Calculated properties

- loss of one O atom from adsorbed HCOOH to the Ru(10-15) surface, leaving CHOH* and O*, at a CO precoverage of 8.9 per nm², supercell area of 1.35 nm²: optB88-vdW//rev-vdW-DF2 (remark: the same calculation in rev-vdW-DF2 missed its lab check on clean surfaces' barriers; the layer rearranges into a higher form than its reference, and a lower one may exist; the barrier may be too high, as the path starts above the reactants' lowest state; the search may have missed a lower arrangement of the layer) activation barrier relative to the adsorbed reactant 1.43 eV, ETS − E(separately adsorbed products) 1.05 eV
- reaction Al(CH3CH(CH2)CH3)2(Me-amd)* → Al(CH3CH(CH2)CH3)2* + Me-amd* on Al/Cu-terminated θ-CuAl2(101), Me-amd: N,N'-dimethylacetamidinate: RPBE//rev-vdW-DF2 (remark: the reactant is unbound in this method, so this means little) activation barrier relative to the adsorbed reactant 0.27 eV
- CHC(O)CHC(O)O* → CC(O)CHC(O)O* + H* on Pt(111): RPBE//rev-vdW-DF2 activation barrier relative to the adsorbed reactant 0.94 eV
- the reaction SiCl3CH3* → CH3* + SiCl3* on Si/Ti-terminated C54-TiSi2(131) (axes a < b < c): optB88-vdW//rev-vdW-DF2 (remark: the same calculation in rev-vdW-DF2 missed its lab check; the path may rise further; only an estimate, as no saddle converged; further bonds break past the saddle) activation barrier relative to the adsorbed reactant 0.65 eV, transition-state energy referenced to the vapor-phase reactant -0.39 eV
- SiH3N(CH3)2* dissociation to N(CH3)2* and SiH3* on the Si-terminated NiSi2(111) surface at a precoverage of 15.6 Ni nm⁻², supercell area of 1.15 nm²: RPBE//rev-vdW-DF2 activation barrier relative to the adsorbed reactant 1.14 eV, transition-state energy referenced to the vapor-phase reactant 0.07 eV
- MoF5(a) → MoF4(a) + F(a) on Si-terminated Mo3Si(110) predosed to a coverage of 7.4 Cl atoms/nm², supercell area of 1.35 nm²: r2SCAN+rVV10//rev-vdW-DF2 (remark: the same calculation in rev-vdW-DF2 missed its lab check on clean surfaces' barriers; the layer rearranges into a higher form than its reference, and a lower one may exist; it may split as it lands; the saddle has no imaginary mode on a rigid slab) activation barrier relative to the adsorbed reactant 0.65 eV
- reaction Al(iPr-amd)(CH3)2* → Al(CH3)2* + iPr-amd* on Al/Cu-terminated η2-CuAl(001) (axes b < c < a), iPr-amd: N,N'-diisopropylacetamidinate: optB88-vdW//rev-vdW-DF2 (remark: the same calculation in rev-vdW-DF2 missed its lab check) activation barrier relative to the adsorbed reactant 0.17 eV, transition-state energy referenced to the vapor-phase reactant -1.33 eV
- reaction Rh(CH2CHCH2)(CO)2* → Rh(CH2CHCH)(CO)2* + H* on Si-terminated MnP-type RhSi(011) (axes b < a < c) precovered with 3.8 CH2CHCH2 per nm², supercell area of 1.58 nm²: RPBE//rev-vdW-DF2 (remark: the layer has a lower arrangement that the search missed; the barrier may be far too high, as the path may not begin at the reactant's lowest pose; the barrier may be too low, as DFT didn't follow the whole path; the reactant is unbound in this method, so this means little) activation barrier relative to the adsorbed reactant 0.97 eV
- loss of one H atom from adsorbed H2O to the Rh(211) surface, leaving OH* and H*, at a CH2CHCH2 precoverage of 2.8 per nm², supercell area of 1.07 nm²: optB88-vdW//rev-vdW-DF2 (remark: the same calculation in rev-vdW-DF2 missed its lab check on clean surfaces' barriers) activation barrier relative to the adsorbed reactant 0.73 eV, ETS − E(separately adsorbed products) 0.95 eV, ΔΔE_TS (covered − clean, each vs. gas phase) 0.21 eV
- H loss from CH3CH2CH2CH3* to give CH3CH2CH2CH2* and H* on the Si-terminated (210) facet of HfSi (axis convention b < c < a): rev-vdW-DF2 (remark: this method missed its lab check) activation barrier relative to the adsorbed reactant 1.01 eV, transition-state energy referenced to the vapor-phase reactant 0.46 eV
- the reaction Ir(acac)(CO)2* → Ir(CO)2* + acac* on Ir(211) precovered with 7.7 O per nm², 1.82 nm² cell, acac: acetylacetonate: RPBE//rev-vdW-DF2 (remark: an adsorbed state may be short-lived; it may split as it lands; the reactant is unbound in this method, so this means little) activation barrier relative to the adsorbed reactant 0.58 eV
- SiHCH3* → CH3* + SiH* on Co/Si-terminated CoSi2(110): RPBE//rev-vdW-DF2 activation barrier relative to the adsorbed reactant 0.98 eV
- CHCC(ads) → CHC(ads) + C(ads) on mixed-terminated (Hf/N) HfN(100): r2SCAN+rVV10//rev-vdW-DF2 (remark: the same calculation in rev-vdW-DF2 missed its lab check; the barrier may be too low, as DFT didn't follow the whole path; a much lower path may exist) activation barrier relative to the adsorbed reactant 2.06 eV
- reaction Pt(CH2CHCH2)2* → Pt(CH2CHCH2)* + CH2CHCH2* on Si-terminated PtSi(011) (axes b < a < c) precovered with 5.7 I per nm², supercell area of 1.58 nm²: RPBE//rev-vdW-DF2 (remark: the surface itself rearranges; the layer rearranges into a higher form than its reference, and a lower one may exist; an adsorbed state may be short-lived; the reactant is unbound in this method, so this means little) activation barrier relative to the adsorbed reactant 0.14 eV
- reaction Mo(C6H6)2* → Mo(cyclo[CCHCHCHCHCH])(C6H6)* + H* on Si-terminated tetragonal MoSi2(112) precovered with 6.1 Cl per nm², supercell area of 1.65 nm²: optB88-vdW//rev-vdW-DF2 (remark: the same calculation in rev-vdW-DF2 missed its lab check on clean surfaces' barriers; the surface itself rearranges; includes a transfer of charge that depends on the cell, and is probably overstated; the layer rearranges into a higher form than its reference, and a lower one may exist; the search may have missed a lower arrangement of the layer; may include a further rebuilding of the surface; only an estimate, as no saddle converged) activation barrier relative to the adsorbed reactant 1.34 eV
- reaction Al(MeCp)I2* → AlI2* + (MeCp)* on Al-terminated D023-ZrAl3(110): RPBE//rev-vdW-DF2 activation barrier relative to the adsorbed reactant 0.20 eV, transition-state energy referenced to the vapor-phase reactant -0.80 eV